{"compound": "reaction TiI4* → TiI3* + I* on Al-terminated γ-TiAl(110) precovered with 3.7 CH3CH(CH2)CH3 per nm²", "system": "1.37 nm² surface supercell", "method": "harmonic transition-state theory on RPBE//rev-vdW-DF2", "remark": "the surface itself rearranges; an adsorbed state may be short-lived; the layer rearranges into a higher form than its reference, and a lower one may exist; may include a further rebuilding of the surface; may be too fast, as any rise to the separated fragments isn't counted; DFT didn't follow the whole path; the reactant is unbound in this method, so this means little", "lg(k_fwd/s⁻¹) at 200 °C": -16.7, "lg(k_fwd/s⁻¹) at 300 °C": -11.8, "lg(k_fwd/s⁻¹) at 400 °C": -8.3}
{"compound": "amorphous carbon-doped silicon oxide (SiCOH) with a methyl/Si molar ratio of unity (represented by Si22C22O33H66)", "system": "reaction Si-O + CH3OH → Si-OCH3 + H-O of one molecule with one Si-O bond, transition-state structure at one low-product-energy Si–O bond of 1.63 Å, attacked Si with 4 O neighbours, leaving O with 2 Si neighbours, bond angle 128° to it at the leaving O", "method": "r2SCAN+rVV10", "remark": "the glass is a bond-switching model", "imaginary frequency ν‡ with the rest of the glass network frozen [cm⁻¹]": 517, "r(Si_attacked–O_leaving) [Å]": 2.02, "r(Si_attacked–O_molecule) [Å]": 1.82, "internuclear distance r from the transferred H to the O of the attacking molecule [Å]": 1.12, "distance between the leaving-group oxygen and the transferring hydrogen [Å]": 1.31}
{"compound": "one He atom on free-standing monolayer 1H-WS2 with a vacancy of one W and three of its S neighbours (cut from the upper face)", "method": "HSE06-D3(BJ) on r2SCAN+rVV10 geometries", "remark": "r2SCAN+rVV10 missed its lab check on the few such cases measured; the defect has reconstructed, with an atom moved to another site; partly strain, at r2SCAN+rVV10's lattice constant", "saddle-point energy for passage through the sheet, referenced to the gas phase [eV]": 2.05, "activation energy E_a for passing through the sheet, starting from the upper-side physisorption well [eV]": 2.08}
{"compound": "zinc oxide (ZnO)", "system": "technetium replacing zinc, charge +2, spin 1/2, about Cs symmetry, nucleus: O with 1 Tc at 1.84 Å and 3 Zn at 2.08 to 2.19 Å, 1.84 Å from the atom with the most spin", "method": "PBEsol on HSE06 geometries", "remark": "the ground state is unsure", "¹⁷O hyperfine coupling (A_xx + A_yy + A_zz)/3 [MHz]": -1.31, "¹⁷O anisotropic HFCC A_aniso (A∥ = A_iso + 2A_aniso) [MHz]": -15.8, "¹⁷O C_Q [MHz]": 2.87, "net unpaired spin inside the atomic Voronoi polyhedron [electrons]": 0.096}
{"compound": "quartz (silica)", "space_group": "P3221, #154", "system": "N_O-Na_i associate, global-minimum configuration found for each charge state", "method": "DD-r2SCAN", "remark": "not checked against measurements", "relaxation volume in charge state 0 [Å3]": 22.4, "dE_f/dε for biaxial strain in the (001) plane, tension positive, q = 0 [meV/%]": -121, "strain derivative of the defect formation energy for uniaxial stress along [100] (tensile strain positive), charge state 0, minimum over defect orientations [meV/%]": -87, "strain sensitivity of the defect formation energy under [100] uniaxial tensile stress, signed maximum over orientations (q = 0) [meV/%]": -4}
{"compound": "amorphous phase of In-Ga-Zn-O with 2:3:1 cation stoichiometry", "system": "O atom (bonded to 1 In and 2 Ga; 3.73 Å from the defect) at interstitial H (charge +1; as a hydroxyl; nearest metals Ga at 2.4 Å, Ga at 2.5 Å, Ga at 2.9 Å, Ga at 2.9 Å and In at 3.4 Å)", "method": "DFT-r2SCAN", "remark": "such values missed their lab check; a learned potential made the glass", "oxygen-17 quadrupolar coupling C_Q [MHz]": 5.71, "asymmetry parameter η of the electric field gradient tensor": 0.45}
{"compound": "pristine GaN(10-10)", "system": "surface Ga atom (bonded to 4 N, and to Al of the adsorbate; 1.1 Å below the adsorbate-free surface's top heavy atom) beside reacted AlCl3 (split into AlCl2 (on Ga and N) and Cl (on Ga)), adsorbate coverage of 1.01 per nm²", "method": "r2SCAN on r2SCAN+rVV10 geometries", "remark": "other products may be lower", "net Bader charge of the gallium atom in the ground state [e]": 1.56, "final-state Bader charge of Ga, including the core-hole charge [e]": 1.88}
{"compound": "amorphous InGaO_x (In/Ga = 2/1)", "system": "O atom (of a hydroxyl; neighbours Ga at 1.93 Å (which has 5 O), In at 2.21 Å (6 O), Ga at 2.34 Å (5 O); H at 0.983 Å; 0.98 Å from the defect) at interstitial H (charge +1; as a hydroxyl; nearest metals Ga at 2.4 Å, In at 2.6 Å, Ga at 2.8 Å, Ga at 2.9 Å and In at 3.0 Å)", "method": "HSE06 ΔSCF on r2SCAN geometries", "remark": "a learned potential made the glass; without the cell's charged background, about 0.2 eV higher per unit of positive charge", "O 1s BE shift vs. mean O BE of the defect-free film [eV]": 1.46}
{"compound": "bare (0001)-oriented Co", "system": "band of the bend of NH bonded to C and two Co (mixed with the bend of CH bonded to two C; C-C stretch of CH bonded to two C; the 2nd highest in wavenumber of 3 such; one mode per cell) at the reacting site after the step aniline → NHPh* + H* (aniline dissociates at a bond to H), 0.8 nm² supercell", "method": "DFT-PBEsol", "remark": "not checked against measurements; the product may have lower forms", "IR intensity per cell with the field normal to the surface [km/mol]": 2.6}
{"compound": "regular near-interface Zr-O bond for (100)-oriented orthorhombic Hf0.5Zr0.5O2 on amorphous SiO2", "system": "0.6 Å into the orthorhombic Hf0.5Zr0.5O2 from interface 1, total charge 0, reaction: Zr-O + H2O → Zr-OH + H-O", "method": "DFT-r2SCAN", "remark": "one path at one site in one model; not checked against measurements", "reaction energy [eV]": -0.37}
{"compound": "gaseous Ti(OMe)3(OSiMe3)⁻", "system": "doublet, anion of: trimethoxo(trimethylsiloxo)titanium", "method": "ωB97X-D3(BJ)", "maximum Hirshfeld α − β electron population of a single OMe ligand": 0.04, "Hirshfeld spin population on the trimethylsiloxy ligand": 0.02}
{"compound": "reaction HfH(NH2)CpCl* → HfH(NH2)Cl* + (Cp)* on Hf/N-terminated HfN(100)", "method": "harmonic transition-state theory on optB88-vdW//rev-vdW-DF2", "remark": "the same calculation in rev-vdW-DF2 missed its lab check on barriers", "lg(k_fwd/s⁻¹) at 200 °C": -5.6, "lg(k_fwd/s⁻¹) at 300 °C": -2.3, "lg(k_fwd/s⁻¹) at 400 °C": 0.0, "common logarithm of the rate constant of the back reaction in s⁻¹ per site, at 300 °C and unit coverages": 2.4}